Calculated properties

When an O atom (bonded to 2 In and 1 Zn; 3.05 Å from the defect) at interstitial H (charge +1; as a hydroxyl; nearest metals Zn at 2.5 Å, In at 2.8 Å, In at 2.8 Å, Ga at 3.0 Å and In at 3.1 Å) in a-InGaZnO4 (cooling rate 270 K/ps) is calculated with HSE06 on r2SCAN geometries (remark: such values missed their lab check; a learned potential made the glass), the quadrupole coupling C_Q of ¹⁷O is 5.96 MHz.